Calculated properties

| Formula | Space group | System | Theory | Surface energy [J m-2] |
|---|---|---|---|---|
| tetragonal KTl3Cr2V2F12 | P-4m2, #115 | (001)-oriented surface | DFT-r2SCAN | 0.4 |
| hexagonal TiNiRh2 | P6_3/mmc, #194 | (0001)-oriented surface | DFT-r2SCAN | 2.2 |
| Sr2ScAlO5 | Ima2 | (211) surface | DFT-r2SCAN | 1.3 |
| trigonal Zr6CN | P-31c, #163 | (11-23)-oriented surface | DFT-r2SCAN | 1.9 |
| orthorhombic CaBiZnVO6 | Pnma, #62 | (210)-oriented surface | DFT-r2SCAN | 0.8 |
| tetragonal dichromium boride (Cr2B) | I4/mcm, #140 | (211)-oriented surface, no spin | DFT-r2SCAN | 3.6 |
| triclinic Zn4Ti3Ge3O16 | P1, #1 | (100)-oriented surface | DFT-r2SCAN | 1.1 |
| triclinic Cs8K4La4H3F21 | P-1, #2 | (011)-oriented surface | DFT-r2SCAN | 0.3 |
| tetragonal ZrGeTe | P4/nmm, #129 | (001)-oriented surface | r2SCAN+rVV10 | 0.2 |
| trigonal LiCuAl | P-3m1, #164 | (0001)-oriented surface | DFT-r2SCAN | 0.8 |
| rhombohedral tantalum hemicarbide (Ta2C) | R-3m, #166 | (0001)-oriented surface | DFT-r2SCAN | 2.5 |
| monoclinic double perovskite Sr2CaMoO6 | - | (110)-oriented surface | r2SCAN+rVV10 | 1.2 |